Within PBEsol, In5P2Sb3 (Immm) is found to have a Debye temperature from elastic constants of 199.2 K.
La2CoRh3Pt6 (No. 12) was studied in HSE06 (remark: not the ground state; doubtful), where its V/N equals 18.0 Å^3/atom.
The (100) surface of CaZn3Al (I4mm) (4.2 Å film) was studied in HSEsol, where its theoretical bandgap energy equals 0.00 eV.
Within PBEsol, Sr_K (9-fold site) in K3Ni2F7 (No. 139) (1 in 6) (remark: not the ground state) is found to have a theoretical max. energy gap near E_F of 0.455 eV and a theoretical HOMO-LUMO energy gap ΔE_HL of 0.000 eV.
Si_Ga in In3Ga2AlAs6 (No. 25) (1 in 4) was studied in PET-OMAD-S (machine-learned potential), where its substitutional energy equals 0.82 eV.
The (100) surface of Hf3Si (No. 139) (8.2 Å film) was studied in SCAN+rVV10, where its work function Φ equals 4.02 eV.
FeCoRh2As4 (No. 9) was studied in r2SCAN, where its theoretical bandgap energy equals 0.00 eV.
In_Sc in ScTe2 (No. 12) (1 in 10) was studied in r2SCAN+SOC (remark: doubtful: it includes the strain energy of another functional's geometry), where its substitutional energy equals 3.15 eV.
Zr4CoRu3Si4 (No. 2) was studied in SevenNet-l3i5 (machine-learned potential) (remark: doubtful: it relaxed to a cell whose proportions differ from the given one's by over 8%), where its bulk modulus B_0 equals 179 GPa.
As_P^0 (site 1 of 3) in Al6P3As2Sb (No. 8) (36-atom cell) was studied in PBEsol, where its theoretical max. energy gap near E_F equals 0.750 eV and its theoretical HOMO-LUMO energy gap ΔE_HL equals 0.750 eV.
The (001) surface of Ca2RhF8 (No. 12) (8.5 Å film) was studied in SevenNet-l3i5 (machine-learned potential), where its surface energy equals 0.39 J/m².
Mg substituting for Ni in Ni3N (P6322) (1 in 18) was studied in PBEsol, where its substitutional energy equals -0.47 eV.